Calculated properties

- a-SiO2 with 4.1 Si-CH3 groups/nm², etch step (*O)3Si(CH3) + HF(g) + NH3(g) → (*O)2SiF(CH3) + *OH + NH3(g) (HF breaking the Si-O back bond, with NH3 as the proton's relay), initial coordination shell of the reacting Si: 3 O at 1.62, 1.64 and 1.67 Å plus 1 C at 1.85 Å, scissile bond 1.62 Å, supercell area 1.45 nm²: HSE06-D3(BJ)//r2SCAN+rVV10 with a CCSD(T) cluster correction (remark: r2SCAN+rVV10 missed its lab check on barriers; may include the release of crowding strain; one patch of a glass that a learned potential made; one site of one small amorphous model) reaction barrier measured from the adsorbed initial state 0.69 eV, transition state energy ETS referenced to the free reactants -0.27 eV, reverse barrier from the adsorbed products 0.27 eV